At the DFT-r2SCAN level, SiC (polytype 4H, P63mc) with 3.8×10²⁰ cm⁻³ of Al impurities at 0.781% occupancy of the C sublattice (periodically repeated neutral dopants, k site coordinated by 4 Si, r2SCAN lattice constants of the pristine host, site symmetry 3m, no SOC) (remark: not checked against measurements; another form is close in energy, and other methods may prefer it) shows a calculated average majority-spin in-gap impurity band energy relative to the VBM of 0.89 eV, a calculated offset from the valence band maximum to the bottom of the majority-spin in-gap dopant band of 0.66 eV, a calculated highest energy of the dopant-induced gap band in the majority spin channel with respect to the VBM of 1.07 eV, an occupancy of the majority-spin in-gap impurity band of 100 %, a degree of localisation on Al of the majority-spin impurity band in the gap of 20 % and a projection of the spin-up (majority) in-gap impurity band onto the atoms adjacent to Al of 29 %.
At the TASK on r²SCAN geometries level, SiC (polytype 4H, P63mc) with 3.8×10²⁰ cm⁻³ of N impurities at 0.781% occupancy of the Si sublattice (r2SCAN cell dimensions of the dopant-free crystal, periodic neutral dopants, k site 4-fold coordinated by C, local point group m, spin-orbit effects excluded) (remark: not checked against measurements; another form is close in energy, and other methods may prefer it) shows a calculated average majority-spin in-gap impurity band energy relative to the VBM of 1.05 eV, a calculated offset from the valence band maximum to the bottom of the majority-spin in-gap dopant band of 0.93 eV, a calculated highest energy of the dopant-induced gap band in the majority spin channel with respect to the VBM of 1.12 eV, an occupancy of the majority-spin in-gap impurity band of 100 %, a degree of localisation on N of the majority-spin impurity band in the gap of 34 % and a projection of the spin-up (majority) in-gap impurity band onto the atoms adjacent to N of 33 %.
According to LAK on r²SCAN geometries, GaAlAs2 (space group P-4m2) in which C replaces 6.25% of the Al atoms (6.8×10²⁰ cm⁻³) (periodically doped ordered alloy, neutral impurities, r2SCAN cell parameters from before doping, excluding SOC) (remark: not checked against measurements) has a calculated average majority-spin in-gap impurity band energy relative to the VBM of 1.21 eV, a calculated offset from the valence band maximum to the bottom of the majority-spin in-gap dopant band of 0.91 eV, a calculated highest energy of the dopant-induced gap band in the majority spin channel with respect to the VBM of 1.31 eV, an occupancy of the majority-spin in-gap impurity band of 98 %, a degree of localisation on C of the majority-spin impurity band in the gap of 21 % and a projection of the spin-up (majority) in-gap impurity band onto the atoms adjacent to C of 39 %.
According to HSE06 on r²SCAN geometries, Mn-substituted In2O3 (Ia-3, 3.12% of In atoms replaced, dopant density 9.5×10²⁰ cm⁻³) (charge-neutral periodic doping, site bonded to 6 oxygen atoms, cell fixed to the undoped r2SCAN lattice, dopant site symmetry 2, no spin-orbit interaction) (remark: not checked against measurements; another form is close in energy, and other methods may prefer it) has a calculated average majority-spin in-gap impurity band energy relative to the VBM of 0.58 eV, a calculated offset from the valence band maximum to the bottom of the majority-spin in-gap dopant band of 0.56 eV, a calculated highest energy of the dopant-induced gap band in the majority spin channel with respect to the VBM of 0.59 eV, an occupancy of the majority-spin in-gap impurity band of 100 %, a degree of localisation on Mn of the majority-spin impurity band in the gap of 32 % and a projection of the spin-up (majority) in-gap impurity band onto the atoms adjacent to Mn of 50 %.